First-principles data

Within r²SCAN, VO2(B) (C2/m) is found to have a theoretical specific capacity for lithium insertion of 79 mAh/g and a maximum lattice strain upon complete lithium intercalation of 4.6 %.